First-principles data

| compound | space group | system | theory | result |
|---|---|---|---|---|
| TaNbCN | P63mc | - | PBEsol+DMFT | largest screened d-shell local moment in the paramagnetic phase 0.069 μ_B; largest equal-time local magnetic moment of any d shell 1.643 μ_B; quasi-particle mass in units of the bare band mass 1.046 |
| half-Heusler HfPdSn | F$\bar{4}$3m | - | PBEsol+DMFT | largest screened d-shell local moment in the paramagnetic phase 0.000 μ_B; largest equal-time local magnetic moment of any d shell 0.812 μ_B |
| cubic CrGe | P2$_{1}$3 | +0.5% biaxial strain in the (001) plane | PBEsol+DMFT | largest screened d-shell local moment in the paramagnetic phase 1.358 μ_B; largest equal-time local magnetic moment of any d shell 2.433 μ_B; quasi-particle mass in units of the bare band mass 2.710 |
| orthorhombic Hf$_{2}$Ti$_{2}$CN$_{3}$ | Pmmm | - | PBEsol+DMFT | largest screened d-shell local moment in the paramagnetic phase 0.085 μ_B; largest equal-time local magnetic moment of any d shell 1.463 μ_B; quasi-particle mass in units of the bare band mass 1.131 |